Within transition-state theory on rev-vdW-DF2//r²SCAN+rVV10, the reaction Mo(CO)6 → MoC6O6(CH3)* (in which the surface's Si-C bond parts, with what it took from the surface in brackets) on amorphous SiO₂ surface with a Si-CH₃ density of 4.1 nm⁻² (1.45 nm² supercell, gas pressure 10 Pa) (remark: this method missed its lab check on sticking probabilities; may include the release of crowding strain; one patch of a glass that a learned potential made; the slab may have a lower form; with estimated vibrations) is found to have a log10 k_fwd (k_fwd in s⁻¹, adsorbed reactant) at 250 °C of -18.6.
Within transition-state theory on optB88-vdW//r²SCAN+rVV10, the reaction BuSH → SBu* + H* (by S-H scission; BuSH = butanethiol) on Cu₂O(100) with 5.6 bridging OH/nm² (model of native copper oxide) (1.43 nm² supercell, gas pressure 10 Pa) (remark: r2SCAN+rVV10 missed its lab check on sticking probabilities; with estimated vibrations) is found to have a log10 k_fwd (k_fwd in s⁻¹, adsorbed reactant) at 250 °C of 6.6.
The reaction [C6H5N]H* + HfCp(NMe2)3 → [C6H5N]Hf(C5H5)(NMe2)2* + HNMe2 (HfCp(NMe2)3 = (cyclopentadienyl)tris(dimethylamido)hafnium) at a full inhibitor layer of aniline (bound by aniline + OH* → C6H6N* + H2O; 4.2 per nm²), less one molecule per cell, on amorphous HfO₂ with 6.7 OH per 100 Å² of surface (1.19 nm² supercell, gas pressure 10 Pa) was studied in transition-state theory on HSE06-D3(BJ)//r²SCAN+rVV10 (remark: not checked against measurements; an unconfirmed saddle; one patch of a glass that a learned potential made; with estimated vibrations), where its log10 k_fwd (k_fwd in s⁻¹, adsorbed reactant) at 250 °C equals -7.7.
The reaction O-[C4H12NSi]* + Mo(NMe2)4 → O-Mo(NMe2)3* + [C4H12NSi]NMe2 (Mo(NMe2)4 = tetrakis(dimethylamido)molybdenum) at a full inhibitor layer of bis(dimethylamino)dimethylsilane (bound by SiMe2(NMe2)2 + H* → SiC4H12N* + C2H7N; 1.8 per nm²) on amorphous Al₂O₃ with 7.2 OH per 100 Å² of surface (1.11 nm² supercell, gas pressure 10 Pa) was studied in transition-state theory on optB88-vdW//r²SCAN+rVV10 (remark: not checked against measurements; an unconfirmed saddle; its electronic state is in doubt; one patch of a glass that a learned potential made; the slab has a lower form; with estimated vibrations), where its log10 k_fwd (k_fwd in s⁻¹, adsorbed reactant) at 250 °C equals -14.7.
The reaction Hf(NMe2)4 → Hf(NMe2)3* + NMe2* (Hf(NMe2)4 = tetrakis(dimethylamido)hafnium) at a full inhibitor layer of 3-hexyne (bound by hexyne → C6H9* + ½ H2; 3.4 per nm²) on clean (0001) facet of Co (1.47 nm² supercell, gas pressure 10 Pa) was studied in transition-state theory on optB88-vdW//r²SCAN+rVV10 (remark: not checked against measurements; from a constrained structure, not a true saddle; with estimated vibrations), where its log10 k_fwd (k_fwd in s⁻¹, adsorbed reactant) at 250 °C equals -25.2.
Within transition-state theory on HSE06-D3(BJ)//r²SCAN+rVV10, the reaction O-H* + Hf(NMe2)4 → O-Hf(NMe2)3* + HNMe2 (Hf(NMe2)4 = tetrakis(dimethylamido)hafnium) at a full inhibitor layer of ethanol (bound by EtOH + OH* → C2H5O* + H2O; 4.1 per nm²), less one molecule per cell, on amorphous TiO2 with 4.1 OH per nm² (1.46 nm² cell, gas at 10 Pa) (remark: not checked against measurements; one patch of a glass that a learned potential made; with estimated vibrations) is found to have a log10 k_fwd (k_fwd in s⁻¹, adsorbed reactant) at 250 °C of 1.0.
Within transition-state theory on rev-vdW-DF2//r²SCAN+rVV10, the reaction C3H9Si* + H2O → C3H10OSi + H* at a full inhibitor layer of (dimethylamino)trimethylsilane (bound by SiMe3(NMe2) + H* → SiC3H9* + C2H7N; 3.9 per nm²) on amorphous Ta2O5 with 4.7 OH per nm² (1.27 nm² cell, gas at 10 Pa) (remark: r2SCAN+rVV10 missed its lab check on layers' densities and losses; a higher saddle may lie on the way; one patch of a glass that a learned potential made; the slab has a lower form; with estimated vibrations) is found to have a log10 k_fwd (k_fwd in s⁻¹, adsorbed reactant) at 250 °C of -2.6.
The reaction MoCl5 → MoCl5* (between the inhibitors) at a full inhibitor layer of butanethiol (bound by BuSH → C4H9S* + ½ H2; 5.9 per nm²), less one molecule per cell, on clean (110) facet of Mo (1.54 nm² supercell, gas pressure 10 Pa) was studied in transition-state theory on optB88-vdW//r²SCAN+rVV10 (remark: not checked against measurements; from a constrained structure, not a true saddle; the adsorbed precursor is ionized, so this holds only at about one per cell; the inhibitors move aside, over an unknown barrier; the top may be a constrained point on the way into the layer; with estimated vibrations), where its log10 k_fwd (k_fwd in s⁻¹, adsorbed reactant) at 400 °C equals 7.5.
Within transition-state theory on HSE06-D3(BJ)//r²SCAN+rVV10, the reaction [C6H6N]* + Hf(NMe2)4 → NMe2* + [C6H6N]Hf(NMe2)3* (Hf(NMe2)4 = tetrakis(dimethylamido)hafnium) at a full inhibitor layer of aniline (bound by aniline + OH* → C6H6N* + H2O; 2.3 per nm²) on hydroxylated monoclinic ZrO₂(-111) with 4.5 bridging OH nm⁻² (1.33 nm² supercell, gas pressure 10 Pa) (remark: not checked against measurements; from a constrained structure, not a true saddle; the top may be a constrained point on the way into the layer; with estimated vibrations) is found to have a log10 k_fwd (k_fwd in s⁻¹, adsorbed reactant) at 250 °C of 2.4.
The reaction GeCl4 → GeCl3* + Cl* on dimerized Si(100)-(2×1) surface saturated with one H atom per dimer atom (1.18 nm² supercell, gas pressure 10 Pa) was studied in transition-state theory on optB88-vdW//r²SCAN+rVV10 (remark: r2SCAN+rVV10 missed its lab check on sticking probabilities; with estimated vibrations), where its log10 k_fwd (k_fwd in s⁻¹, adsorbed reactant) at 250 °C equals -7.6.
The reaction SiMe2(C2H4CF3)(NMe2) → SiMe2(C2H4CF3)* + NMe2* (SiMe2(C2H4CF3)(NMe2) = (dimethylamino)dimethyl(3,3,3-trifluoropropyl)silane) on bare Ru(0001) (1.01 nm² cell, gas at 10 Pa) was studied in transition-state theory on rev-vdW-DF2//r²SCAN+rVV10 (remark: this method missed its lab check on sticking probabilities; crowded by its periodic images; with estimated vibrations), where its log10 k_fwd (k_fwd in s⁻¹, adsorbed reactant) at 250 °C equals 2.7.
Within transition-state theory on ωB97M-V//r²SCAN+rVV10, the reaction Mo(NMe2)4 → MoC8H24N4* (in which the surface's N-Si bond parts; Mo(NMe2)4 = tetrakis(dimethylamido)molybdenum) on amorphous Si3N4 with 4.3 NH2 and 4.3 NH per nm² (1.16 nm² cell, gas at 10 Pa) (remark: r2SCAN+rVV10 missed its lab check on sticking probabilities; a structure isn't fully relaxed; its edge-sharing tetrahedra may be unusually reactive; one patch of a glass that a learned potential made; the adsorbed and transition states count from slightly different forms of the surface; the slab has a lower form; with estimated vibrations) is found to have a log10 k_fwd (k_fwd in s⁻¹, adsorbed reactant) at 250 °C of -1.5.
Within transition-state theory on rev-vdW-DF2//r²SCAN+rVV10, the reaction Hf(NMe2)4 → C8H23HfN4* + H* (by C-H scission; Hf(NMe2)4 = tetrakis(dimethylamido)hafnium) at a full inhibitor layer of benzenethiol (bound by PhSH → C6H5S* + ½ H2; 5.4 per nm²), less one molecule per cell, on clean (111) facet of Cu (1.48 nm² supercell, gas pressure 10 Pa) (remark: not checked against measurements; a higher saddle may lie on the way; a surface atom is drawn up, over an unknown barrier; an unconfirmed saddle; the inhibitors move aside, over an unknown barrier; with estimated vibrations) is found to have a log10 k_fwd (k_fwd in s⁻¹, adsorbed reactant) at 250 °C of -18.2.
Within transition-state theory on rev-vdW-DF2//r²SCAN+rVV10, the reaction [C6H5N]H* + WF6 → [C6H5N]WF5* + HF at a full inhibitor layer of aniline (bound by aniline → C6H6N* + ½ H2; 4.5 per nm²), less one molecule per cell, on bare TiN(100) (1.78 nm² cell, gas at 10 Pa) (remark: not checked against measurements; from a constrained structure, not a true saddle; the adsorbed precursor is ionized, so this holds only at about one per cell; the top may be a constrained point on the way into the layer; with estimated vibrations) is found to have a log10 k_fwd (k_fwd in s⁻¹, adsorbed reactant) at 400 °C of 7.7.
The reaction Ru(tmm)(CO)3 → RuC7H6O3* (in which the surface's Si-N bond parts; Ru(tmm)(CO)3 = tricarbonyl(trimethylenemethane)ruthenium) on amorphous Si₂N₂O surface terminated with 1.7 NH₂, 3.4 OH and 3.4 NH groups per nm² (1.18 nm² supercell, gas pressure 10 Pa) was studied in transition-state theory on rev-vdW-DF2//r²SCAN+rVV10 (remark: this method missed its lab check on sticking probabilities; its edge-sharing tetrahedra may be unusually reactive; one patch of a glass that a learned potential made; the slab has a lower form; with estimated vibrations), where its log10 k_fwd (k_fwd in s⁻¹, adsorbed reactant) at 250 °C equals -7.1.
Within transition-state theory on optB88-vdW//r²SCAN+rVV10, the reaction Mo(MeCp)(CO)2(NO) → Mo(MeCp)(CO)(NO)* + CO* (Mo(MeCp)(CO)2(NO) = dicarbonyl(methylcyclopentadienyl)(nitrosyl)molybdenum) on clean (110) facet of W (1.13 nm² supercell, gas pressure 10 Pa) (remark: r2SCAN+rVV10 missed its lab check on sticking probabilities; the adsorbed molecule has a nearly broken bond; with estimated vibrations) is found to have a log10 k_fwd (k_fwd in s⁻¹, adsorbed reactant) at 250 °C of 8.1.